DFT results

Ag2BC2 in I4/mmm by MACE-MPA-0 (machine-learned potential) (remark: doubtful: it relaxed to a cell whose proportions differ from the given one's by over 8%) -> frequency of the lowest Γ-point optical mode (negative values denote imaginary frequencies) 58.05 cm-1
YKTe2 in R-3m by r2SCAN meta-GGA -> reciprocal of the direction-averaged inverse hole effective mass 0.355 mₑ